Computed values

| crystal | symmetry | case | theory | remark | result |
|---|---|---|---|---|---|
| PZT 75/25 | P1 | v_{O}, Wyck. 1a, frac. coords. 0.5 0.91 0.01 | hybrid DFT (HSE06) | further charges may be stable | transition level ε(2+/0) measured from the VBM 2.90 eV; transition level ε(2+/0) measured down from the CBM 1.07 eV |
| monoclinic hafnium oxide | P21/c | N_{O}–v_{O} | hybrid DFT (HSE06) | the host may rearrange around N_O–v_O(+5) | transition level ε(5+/4+) measured from the VBM 1.01 eV; transition level ε(5+/4+) measured down from the CBM 4.68 eV |
| BaY2Si2O7F2 | P-1 | v_{O}, Wyckoff site 2i, x = 0.29, y = 0.55, z = 0.64 | r2SCAN with HSE06 band edges | further charges may be stable | transition level ε(2+/0) measured from the VBM 3.50 eV; transition level ε(2+/0) measured down from the CBM 3.42 eV; transition level ε(0/−) measured from the VBM 6.13 eV; transition level ε(0/−) measured down from the CBM 0.80 eV |
| Cd2GeP4 | Pnma | v_{P}, multiplicity 4, Wyckoff letter c, fractional position 0.1, 0.25, 0.96 | hybrid DFT (HSE06) | - | transition level ε(+/0) measured from the VBM 0.65 eV; transition level ε(+/0) measured down from the CBM 0.62 eV; transition level ε(0/−) measured from the VBM 0.76 eV; transition level ε(0/−) measured down from the CBM 0.50 eV; transition level ε(−/2−) measured from the VBM 1.05 eV; transition level ε(−/2−) measured down from the CBM 0.22 eV |